First-principles data

Calculations on rhombohedral SrPb3S2Se2 (space group R-3m) with WC yield a CBM effective mass of 0.18 m₀.
With DFT-PBEsol, we obtain for monoclinic HfZrSi2O8 (space group Pm) (fixed HfZrTi2O8 cell) a CBM effective mass of 1.31 m₀.
With rev-vdW-DF2, we obtain for monoclinic W2Mo2STe7 (space group Pm) (uniaxial strain ε = +1% along [100]) a CBM effective mass of 0.60 m₀.
Calculations on monoclinic ScGa3O6 (space group Cm) (ε_biax = +2% in the (001) plane) with DFT-PBEsol yield a CBM effective mass of 0.29 m₀.
Calculations on orthorhombic Co2HfWO8 (space group Amm2) with DFT-PBE (remark: not the ground state; doubtful: the gap is so narrow that the bands may be inverted) yield a CBM effective mass of 1.67 m₀.
With MS2, we obtain for tetragonal CaBaSn2O6 (space group P4/mmm) (fixed CaPbSn2O6 cell) a CBM effective mass of 0.22 m₀.
With PBE+D3, we obtain for trigonal InGa3Se3S (space group P3m1) (at p = 3 GPa) a CBM effective mass of 0.11 m₀.
Calculations on monoclinic Y2TaNbO8 (space group P2) (at p = 4 GPa) with GLLB-SC (remark: doubtful: the k-points may have missed a band edge, or a crossing of bands) yield a CBM effective mass of 5.04 m₀.
Calculations on Ruddlesden–Popper Ca3Mn2O7 (space group Cmc2_1) (+3% [001] uniaxial strain, lateral dimensions fixed) with DFT-PBEsol yield a CBM effective mass of 1.38 m₀.
Calculations on monoclinic InSbOF5 (space group C2/m) with PW91 yield a CBM effective mass of 0.39 m₀.
With r2SCAN+rVV10, we obtain for Cd2Zn3S4Se (space group R3m) (at 0.5 GPa) a CBM effective mass of 0.16 m₀.
With DFT-PBEsol, we obtain for a sheet of BiSb5Se3Te6 (+0.75% uniaxial strain along a shortest lattice vector) a CBM effective mass of 0.09 m₀.
Calculations on rhombohedral Li5F3Cl2 (space group R-3m) with DFT (r2SCAN) yield a CBM effective mass of 0.74 m₀.
With DFT-PBEsol, we obtain for monoclinic ordered Hg0.125Mg0.875Te (space group Pm) a CBM effective mass of 0.15 m₀.
Calculations on orthorhombic perovskite LaYO3 with DFT (r2SCAN) yield a CBM effective mass of 2.16 m₀.
Calculations on an atomically thin sheet of ordered W0.5Mo0.5Se2 with optB86b-vdW yield a CBM effective mass of 0.46 m₀.
With vdW-DF-cx, we obtain for GaAlSb2 (space group Cm) (+2.25% shear strain between [100] and [010]) a CBM effective mass of 0.03 m₀.
With DFT-PBE, we obtain for orthorhombic MgCd2O3 (space group Imm2) a CBM effective mass of 0.15 m₀.
Calculations on monoclinic ordered Mg0.375Zn0.625Te (space group Pm) with DFT-PBEsol yield a CBM effective mass of 0.11 m₀.
With DFT (r2SCAN), we obtain for monoclinic NbTi2VO8 (space group Cm) (remark: doubtful) a CBM effective mass of 2.20 m₀.
Calculations on Hf3SiO8 (space group P2/m) (at 3 GPa) with LAK yield a CBM effective mass of 0.68 m₀.
With DFT (r2SCAN), we obtain for rhombohedral Li7NbO6 (space group R3) (+2% (0001) biaxial strain, out-of-plane dimension fixed) (remark: doubtful) a CBM effective mass of 2.83 m₀.
With DFT-PBEsol, we obtain for trigonal HfSnS3Se (space group P3m1) (uniaxial strain ε = -1.2% along [1-100]) (remark: doubtful: the gap is so narrow that the bands may be inverted) a CBM effective mass of 0.42 m₀.
Calculations on WMoO6 (space group Cmm2) (-1.5% uniaxial strain along [001]) with DFT-PBEsol (remark: doubtful) yield a CBM effective mass of 0.42 m₀.
Calculations on orthorhombic La2YAlO6 (space group Amm2) with revPBE yield a CBM effective mass of 0.67 m₀.
With DFT-PBEsol, we obtain for orthorhombic SnCd2F6 (space group Cmmm) a CBM effective mass of 0.61 m₀.
Calculations on a sheet of InGaSe2 (+1.5% biaxial strain in its plane) with rev-vdW-DF2 yield a CBM effective mass of 0.15 m₀.
With DFT-PBE, we obtain for orthorhombic Li2GeO3 (space group Cmc2_1) (ε_biax = +1% in the (010) plane) a CBM effective mass of 0.53 m₀.
With DFT (r2SCAN), we obtain for MgZnSeTe (space group Pmm2) a CBM effective mass of 0.18 m₀.
Calculations on tetragonal ScGaB2N4 (space group P-42m) (+1.6% [110] uniaxial strain, lateral dimensions fixed) with DFT-PBEsol yield a CBM effective mass of 1.05 m₀.
Calculations on tetragonal HfSnGe2O8 (space group I-4) (uniaxial strain ε = +1.6% along [001]) with PW91 yield a CBM effective mass of 0.29 m₀.
Calculations on monoclinic HfZrS2Se2 (space group Cm) (uniaxial strain ε = +0.75% along [001]) with PBE+D3(BJ) (remark: doubtful) yield a CBM effective mass of 0.49 m₀.